Computed values

MnAlSb2O6 in P-1 / r2SCAN+rVV10 / largest atomic magnetic moment: 3.21 μB / min(E_non-FM) − E_FM: -28.8 meV per magnetic atom
Li4UZrN4 in P-3m1 / r²SCAN / largest atomic magnetic moment: 1.55 μB / volume magnetization μ_0M: 0.22 T / absolute DOS spin polarization at E_F: 100 % / min(E_non-FM) − E_FM: 0.0 meV per magnetic atom
AuMn₂NiSb₂ in R3m / r²SCAN / largest atomic magnetic moment: 4.13 μB / volume magnetization μ_0M: 0.90 T / absolute DOS spin polarization at E_F: 81 % / min(E_non-FM) − E_FM: 92 meV per magnetic atom
CoY₂Zn in Fm-3m / PBE / largest atomic magnetic moment: 1.00 μB / volume magnetization μ_0M: 0.08 T / absolute DOS spin polarization at E_F: 10 % / min(E_non-FM) − E_FM: 18 meV per magnetic atom
Ba₄Fe₂Mn₂O₉ in P2 / r²SCAN / largest atomic magnetic moment: 3.52 μB / volume magnetization μ_0M: 0.00 T / min(E_non-FM) − E_FM: -260 meV per magnetic atom
EuIr3P in I4/mmm / r²SCAN / largest atomic magnetic moment: 6.54 μB / volume magnetization μ_0M: 0.88 T / absolute DOS spin polarization at E_F: 39 % / min(E_non-FM) − E_FM: 3 meV per magnetic atom
MgFeInS4 in Imma / r²SCAN / largest atomic magnetic moment: 3.61 μB / volume magnetization μ_0M: 0.00 T / min(E_non-FM) − E_FM: -91 meV per magnetic atom
GaMnNiRu in F-43m / r2SCAN+rVV10 / largest atomic magnetic moment: 3.43 μB / volume magnetization μ_0M: 0.95 T / absolute DOS spin polarization at E_F: 64 % / min(E_non-FM) − E_FM: 35 meV per magnetic atom
BaCrF₅Fr in I4/mmm / r2SCAN+U+rVV10 / largest atomic magnetic moment: 2.85 μB / volume magnetization μ_0M: 0.00 T / min(E_non-FM) − E_FM: -69 meV per magnetic atom
F₆IrLi in R-3 / r²SCAN (remark: the magnetic order is undecided) / largest atomic magnetic moment: 0.90 μB / volume magnetization μ_0M: 0.00 T / min(E_non-FM) − E_FM: -1 meV per magnetic atom
Mn₅Na₂Sb₄ in R-3m / r²SCAN (remark: the magnetic order is undecided) / largest atomic magnetic moment: 4.50 μB / volume magnetization μ_0M: 0.21 T / min(E_non-FM) − E_FM: -219 meV per magnetic atom
NbTiZn₆ in Fm-3m / r²SCAN / largest atomic magnetic moment: 1.00 μB / volume magnetization μ_0M: 0.15 T / absolute DOS spin polarization at E_F: 6 % / min(E_non-FM) − E_FM: 30 meV per magnetic atom
BaBiLaMnO₆ in P-1 / r2SCAN+U / largest atomic magnetic moment: 2.80 μB / volume magnetization μ_0M: 0.00 T / min(E_non-FM) − E_FM: -15.3 meV per magnetic atom
TaMoCl7 in P42/mmc / r2SCAN+U / largest atomic magnetic moment: 2.09 μB / volume magnetization μ_0M: 0.00 T / min(E_non-FM) − E_FM: -45 meV per magnetic atom
GeLi₂O₅V in P4/nmm / r2SCAN+rVV10 / largest atomic magnetic moment: 0.70 μB / volume magnetization μ_0M: 0.00 T / min(E_non-FM) − E_FM: -1 meV per magnetic atom
Na₅NiO₃Se in Pmc2₁ / r²SCAN / largest atomic magnetic moment: 1.75 μB / volume magnetization μ_0M: 0.00 T / min(E_non-FM) − E_FM: -108 meV per magnetic atom